According to r2SCAN, scandium lutetium oxide (ScLuO<sub>3</sub>) in P3m1 has a CBM effective mass of 0.99 m_0.